First-principles data

- beta-Si3N4, interstitial oxygen atom, net spin 1 μB at charge +1 and 0 μB at charge 0, in a metastable form at charge 0: DD-r2SCAN (remark: such barriers missed their lab check, and real ones can be far lower) Marcus-theory energy barrier to hole capture, initial charge 0 0.01 eV
- m-HfO2, complex formed by aluminum at the hafnium position and silicon at the hafnium position, charge -1, C1 symmetry: PBEsol at r2SCAN's lattice mean Si–O distance (defect Si to 4 O neighbours) 1.674 Å
- the gas-phase reaction RuO4 + HOSiH2OSiH2OH → RuO3(OSiH2OSiH2OH)(OH), path: proton relay through the neighboring OH; second reactant: a molecular model of a pair of neighbouring silanols; surface modeled: silica: PBE0-D3(BJ)//ωB97X-D3(BJ) (remark: not checked against measurements; the direct proton transfer may be lower) activation enthalpy at 298 K relative to the separated reactants on the singlet surface 113.1 kJ/mol
- MoH2Cp2 adsorbed on Mo(111): rev-vdW-DF2 (remark: this method missed its lab check on binding energies; some starts fell apart, so it may be short-lived) harmonic Gibbs free energy of adsorption at 10 Pa and 200 °C -2.45 eV, harmonic Gibbs free energy of adsorption at 10 Pa and 300 °C -2.17 eV, harmonic Gibbs free energy of adsorption at 10 Pa and 400 °C -1.88 eV